Computed values

Q: What does r2SCAN give for PdMg3Y3Ge2 (P-62m)?
A: The mean interband ε2 from 800 to 2500 nm is 23.

Q: What does r2SCAN give for LaMg3Al2 (Immm)?
A: The mean interband ε2 from 800 to 2500 nm is 40.

Task: estimate the r2SCAN result for Sc2AuSi2 (C2/m).
Answer: mean interband ε2 from 800 to 2500 nm 28

Q: What does r2SCAN give for GaAuIrLa2 (P2_1/m)?
A: The mean interband ε2 from 800 to 2500 nm is 40.

Q: What does r2SCAN give for Ga4Ru3Sc (Pmma)?
A: The mean interband ε2 from 800 to 2500 nm is 25.

Task: estimate the r2SCAN result for GaNi4La2Sb3 (P-4m2).
Answer: mean interband ε2 from 800 to 2500 nm 23

Task: estimate the r2SCAN result for Au2TbSi2 (I4/mmm).
Answer: mean interband ε2 from 800 to 2500 nm 23

Task: estimate the r2SCAN result for Zn2Ca (P6/mmm).
Answer: mean interband ε2 from 800 to 2500 nm 21

Task: estimate the r2SCAN result for Al3Ru2Mg (P4/mmm).
Answer: mean interband ε2 from 800 to 2500 nm 13

Task: estimate the r2SCAN result for Zn3Rh4Zr (R-3m).
Answer: mean interband ε2 from 800 to 2500 nm 28

Task: estimate the r2SCAN result for AgZr2HfN (P4/mmm).
Answer: mean interband ε2 from 800 to 2500 nm 18

Task: estimate the r2SCAN result for SnCuCa (Pnma).
Answer: mean interband ε2 from 800 to 2500 nm 18

Q: What does r2SCAN give for SrRuRh2Ga4 (R-3m)?
A: The mean interband ε2 from 800 to 2500 nm is 26.

Q: What does r2SCAN give for CoHfSc2 (Pnma)?
A: The mean interband ε2 from 800 to 2500 nm is 31.

Task: estimate the r2SCAN result for ErFe4Al8 (I4/mmm).
Answer: mean interband ε2 from 800 to 2500 nm 33

Q: What does r2SCAN give for Ir2Th3Ge4 (C2/m)?
A: The mean interband ε2 from 800 to 2500 nm is 33.

Task: estimate the r²SCAN+rVV10 result for La2InSb4 (P-4m2).
Answer: mean interband ε2 from 800 to 2500 nm 16

Q: What does r²SCAN+rVV10 give for TaHfSe4 (P2/m)?
A: The mean interband ε2 from 800 to 2500 nm is 4.0.

Q: What does r2SCAN give for Ca2Pt2Si (C2/c)?
A: The mean interband ε2 from 800 to 2500 nm is 20.

Task: estimate the r2SCAN result for Mg3Ca4 (R-3).
Answer: mean interband ε2 from 800 to 2500 nm 24

Task: estimate the r2SCAN result for LaBN (Cmcm).
Answer: mean interband ε2 from 800 to 2500 nm 3.9

Q: What does r2SCAN give for MgLaGeSi (I4_1/amd)?
A: The mean interband ε2 from 800 to 2500 nm is 28.

Q: What does r2SCAN give for Nb3CSe3 (P21/m)?
A: The mean interband ε2 from 800 to 2500 nm is 23.

Task: estimate the r2SCAN result for AuCu7Pt4 (P-3m1).
Answer: mean interband ε2 from 800 to 2500 nm 44